| compound | symmetry | case | method | result |
|---|---|---|---|---|
| CuNb3B3 | Cmcm | spin-orbit: if heavy | r²SCAN | 300 K resistivity of 8-nm-wide square nanowires from r2SCAN, corrected for spin-orbit interaction where applicable 31.2 μΩ cm |
| Al3Mg4ScB16 | P6/mmm | spin-orbit: if heavy | r²SCAN | 300 K resistivity of 8-nm-wide square nanowires from r2SCAN, corrected for spin-orbit interaction where applicable 15.7 μΩ cm |
| ScRh2In | P4/mmm | spin-orbit: if heavy | r²SCAN | 300 K resistivity of 8-nm-wide square nanowires from r2SCAN, corrected for spin-orbit interaction where applicable 41.2 μΩ cm |
| Zr3B4P | P-6m2 | spin-orbit: if heavy | r²SCAN | 300 K resistivity of 8-nm-wide square nanowires from r2SCAN, corrected for spin-orbit interaction where applicable 24.2 μΩ cm |
| YZr5N4 | C2/m | - | r²SCAN | 300 K resistivity of 8-nm-wide square nanowires from r2SCAN, corrected for spin-orbit interaction where applicable 39.0 μΩ cm; electron Drude lifetime τ_D at room temperature from r2SCAN, with spin–orbit correction if any 9.5 fs; r2SCAN Ziman electron-phonon resistivity at 77 K, SOC-corrected where applicable 5.27 μΩ cm; unscreened plasma frequency (r2SCAN, spin-orbit corrected where applicable) 3.14 eV; r2SCAN phonon-limited temperature coefficient of resistivity α at room temperature with any correction for spin-orbit coupling 0.420 % per K; ratio of the largest to the smallest principal resistivity 3.68 |
| AlNi2Si3 | R3m | - | r²SCAN | 300 K resistivity of 8-nm-wide square nanowires from r2SCAN, corrected for spin-orbit interaction where applicable 18.1 μΩ cm; electron Drude lifetime τ_D at room temperature from r2SCAN, with spin–orbit correction if any 25.1 fs; r2SCAN Ziman electron-phonon resistivity at 77 K, SOC-corrected where applicable 0.44 μΩ cm; unscreened plasma frequency (r2SCAN, spin-orbit corrected where applicable) 5.90 eV; r2SCAN phonon-limited temperature coefficient of resistivity α at room temperature with any correction for spin-orbit coupling 0.425 % per K; maximum-to-minimum directional resistivity ratio from r2SCAN with any spin-orbit coupling correction 1.16 |
| MgZr3C | Pm-3m | spin-orbit: if heavy | r²SCAN | 300 K resistivity of 8-nm-wide square nanowires from r2SCAN, corrected for spin-orbit interaction where applicable 57.8 μΩ cm |
| Mg4RhPd | P4/nbm | - | r²SCAN | 300 K resistivity of 8-nm-wide square nanowires from r2SCAN, corrected for spin-orbit interaction where applicable 21.8 μΩ cm; τ_Drude(300 K) 23.0 fs; r2SCAN Ziman electron-phonon resistivity at 77 K, SOC-corrected where applicable 0.88 μΩ cm; Drude plasma frequency calculated with r2SCAN 5.95 eV; r2SCAN phonon-limited temperature coefficient of resistivity α at room temperature with any correction for spin-orbit coupling 0.368 % per K; maximum-to-minimum directional resistivity ratio from r2SCAN with any spin-orbit coupling correction 2.11 |
| Na4Ca2LaN2 | P-3m1 | spin-orbit: if heavy | r²SCAN | 300 K resistivity of 8-nm-wide square nanowires from r2SCAN, corrected for spin-orbit interaction where applicable 16.3 μΩ cm |
| Ni2GaAl2 | P-3m1 | - | r²SCAN | 300 K resistivity of 8-nm-wide square nanowires from r2SCAN, corrected for spin-orbit interaction where applicable 19.2 μΩ cm; electron Drude lifetime τ_D at room temperature from r2SCAN, with spin–orbit correction if any 29.8 fs; r2SCAN Ziman electron-phonon resistivity at 77 K, SOC-corrected where applicable 0.58 μΩ cm; unscreened plasma frequency (r2SCAN, spin-orbit corrected where applicable) 5.34 eV; r2SCAN phonon-limited temperature coefficient of resistivity α at room temperature with any correction for spin-orbit coupling 0.395 % per K; maximum-to-minimum directional resistivity ratio from r2SCAN with any spin-orbit coupling correction 1.49 |
| CuLa2SiAs | P63/mmc | spin-orbit: if heavy | r²SCAN | 300 K resistivity of 8-nm-wide square nanowires from r2SCAN, corrected for spin-orbit interaction where applicable 98.2 μΩ cm |
| Sc6C2O2N | C2/m | spin-orbit: if heavy | r²SCAN | 300 K resistivity of 8-nm-wide square nanowires from r2SCAN, corrected for spin-orbit interaction where applicable 44.1 μΩ cm |
| La5Li4Se7 | P-3m1 | spin-orbit: if heavy | r²SCAN | 300 K resistivity of 8-nm-wide square nanowires from r2SCAN, corrected for spin-orbit interaction where applicable 56.4 μΩ cm |
| AlCu6Si | P-6m2 | spin-orbit: if heavy | r²SCAN | 300 K resistivity of 8-nm-wide square nanowires from r2SCAN, corrected for spin-orbit interaction where applicable 12.6 μΩ cm |
| Zr2ZnIn3 | Cmmm | - | r²SCAN | 300 K resistivity of 8-nm-wide square nanowires from r2SCAN, corrected for spin-orbit interaction where applicable 29.8 μΩ cm; electron Drude lifetime τ_D at room temperature from r2SCAN, with spin–orbit correction if any 14.2 fs; electron-phonon resistivity at 77 K in the Ziman approximation 3.13 μΩ cm; unscreened plasma frequency (r2SCAN, spin-orbit corrected where applicable) 4.26 eV; r2SCAN phonon-limited temperature coefficient of resistivity α at room temperature with any correction for spin-orbit coupling 0.357 % per K; maximum-to-minimum directional resistivity ratio from r2SCAN with any spin-orbit coupling correction 1.94 |
| CdZr2C | R-3m | spin-orbit: if heavy | r²SCAN | 300 K resistivity of 8-nm-wide square nanowires from r2SCAN, corrected for spin-orbit interaction where applicable 43.7 μΩ cm |
| Sr2N | P-3m1 | - | r²SCAN | 300 K resistivity of 8-nm-wide square nanowires from r2SCAN, corrected for spin-orbit interaction where applicable 27.8 μΩ cm; electron Drude lifetime τ_D at room temperature from r2SCAN, with spin–orbit correction if any 91.1 fs; r2SCAN Ziman electron-phonon resistivity at 77 K, SOC-corrected where applicable 1.02 μΩ cm; unscreened plasma frequency (r2SCAN, spin-orbit corrected where applicable) 2.65 eV; r2SCAN phonon-limited temperature coefficient of resistivity α at room temperature with any correction for spin-orbit coupling 0.386 % per K; ratio of the largest to the smallest principal resistivity 16.52 |
| GaCu3Mg2 | R-3m | spin-orbit: if heavy | r²SCAN | 300 K resistivity of 8-nm-wide square nanowires from r2SCAN, corrected for spin-orbit interaction where applicable 17.5 μΩ cm |
| La2YC2 | P-3m1 | spin-orbit: if heavy | r²SCAN | 300 K resistivity of 8-nm-wide square nanowires from r2SCAN, corrected for spin-orbit interaction where applicable 75.6 μΩ cm |
| Ti2B2N | R-3m | spin-orbit: if heavy | r²SCAN | 300 K resistivity of 8-nm-wide square nanowires from r2SCAN, corrected for spin-orbit interaction where applicable 22.0 μΩ cm |
| TiBeSi | Pnma | spin-orbit: if heavy | r²SCAN | 300 K resistivity of 8-nm-wide square nanowires from r2SCAN, corrected for spin-orbit interaction where applicable 38.7 μΩ cm |
| KCu2Se2 | I4/mmm | spin-orbit: if heavy | r²SCAN | 300 K resistivity of 8-nm-wide square nanowires from r2SCAN, corrected for spin-orbit interaction where applicable 48.9 μΩ cm |
| Y3C2 | P-3m1 | - | r²SCAN | 300 K resistivity of 8-nm-wide square nanowires from r2SCAN, corrected for spin-orbit interaction where applicable 53.9 μΩ cm; electron Drude lifetime τ_D at room temperature from r2SCAN, with spin–orbit correction if any 28.1 fs; electron-phonon resistivity at 77 K in the Ziman approximation 4.71 μΩ cm; unscreened plasma frequency (r2SCAN, spin-orbit corrected where applicable) 2.03 eV; r2SCAN phonon-limited temperature coefficient of resistivity α at room temperature with any correction for spin-orbit coupling 0.408 % per K; maximum-to-minimum directional resistivity ratio from r2SCAN with any spin-orbit coupling correction 10.02 |
| GaY4S3 | I4/mmm | spin-orbit: if heavy | r²SCAN | 300 K resistivity of 8-nm-wide square nanowires from r2SCAN, corrected for spin-orbit interaction where applicable 56.7 μΩ cm |